{"formula": "Ca3Sb2S4Te2", "sg": "C2/m", "case": "Te_Ca[0] (site 2 of 2), 33-atom simulation cell, with respect to the elemental phases", "xc": "HSE06+D3(BJ)", "remark": "doubtful: it includes the strain energy of another functional's geometry", "defect formation energy [eV]": 5.9}
{"formula": "AgCu3", "sg": "P4/mmm", "case": "neutral Cu vacancy (next to 12 Cu), 32-atom cell, Cu-rich", "xc": "SOGGA", "defect formation energy [eV]": 1.3}
{"formula": "HfZrPtAu", "sg": "P4mm", "xc": "OFR2", "density of states within about 0.4 eV of the Fermi level [states/eV per atom]": 0.699, "energy of mixing from HfZrAu2 and HfZrPt2 in the P4mm structure [meV/atom]": 9.842}
{"formula": "AlCo2Mn", "sg": "Fm-3m", "xc": "PBEsol+DMFT", "largest lasting moment of a d shell in the paramagnet [μB]": 3.233, "largest instantaneous moment of a d shell [μB]": 3.457}